Zr3Ag3S8 (R-3m), substitutional hafnium on the zirconium site, 1 in every 6 substituted / OFR2 (remark: doubtful: the cells may differ in a second way, such as a distortion that only some of them made, so their differences needn't come from the stated change) / density of states within about 0.4 eV of the Fermi energy 0.263 states/eV per atom